Simulation summary

* CaLaFe2O6 (space group Pmn21), Y substituting for La, 1 in 4: DFT (PBEsol) (remark: doubtful) substitution energy 0.22 eV
* Au$_{2}$MgSn (space group Fm$\bar{3}$m, cubic): DFT (PBEsol) formation energy from the elements -0.33 eV atom⁻¹
* PtSe$_{8}$Sn$_{2}$Ta (space group Pm, monoclinic), two-dimensional (2D) nanosheet, 2L: rVV10 electronic density of states near the Fermi level (within about 0.2 eV) 0.213 states/eV per atom
* Pd$_{2}$Ta (space group Immm, orthorhombic), (0 1 0)-oriented surface, film 9.6 angstroms in thickness: r2SCAN meta-GGA electronic density of states near the Fermi level (within about 0.2 eV) 0.713 states/eV per atom
* NaBeP (space group P-6m2), (11-20) surface, 9.1 Å film: SCAN (remark: doubtful: it includes the strain energy of another functional's geometry) γ$_{surf}$ 1.00 J/m2
* F$_{6}$HgNaRb (space group P312, trigonal), neutral native F interstitial (F$_\text{i}$), supercell size: 27 atoms, reference: pure elements: SevenNet-l3i5 (machine-learned potential) ΔE$_{f}$ 0.27 eV
* CuRu$_{6}$Ta$_{5}$ (space group Immm, orthorhombic), (0 0 1)-oriented surface, film 13.1 angstroms in thickness: DFT (PBEsol) E$_{vac}$ − E$_{F}$ 4.88 eV
* In4BNP4 (space group Cm): PET-MAD-S 1.6 (machine-learned potential) Voigt–Reuss–Hill shear modulus 30.10 GPa, E$_{Hill}$ 80.37 GPa, ω$_{max}$(Γ) of the simulation cell 893.5 cm-1, Poisson's ratio (Hill) 0.335, aggregate compressional wave velocity V$_{P}$ 4.933 km/s, polycrystalline transverse sound velocity 2.457 km/s
* InPd$_{4}$Sr$_{2}$Zn$_{3}$ (space group P$\bar{4}$m2, tetragonal): HSE06 hybrid DFT electronic density of states near the Fermi level (within about 0.4 eV) 0.308 states/eV per atom
* Au$_{2}$In (space group Cmc2$_{1}$, orthorhombic), In-site Ge (Ge$_\text{In}$), sublattice concentration 1/12: HSE06 hybrid DFT substitution energy 0.89 eV
* Ba$_{2}$Bi$_{2}$Sn (space group Immm, orthorhombic), (0 1 0)-oriented surface, film 11.1 angstroms in thickness: r2SCAN meta-GGA E$_{vac}$ − E$_{F}$ 3.62 eV
* Cu$_{4}$S$_{4}$Zr (space group I$\bar{4}$2m, tetragonal), (0 0 1)-oriented surface, film 10.7 angstroms in thickness: r2SCAN meta-GGA VBM depth below vacuum 5.98 eV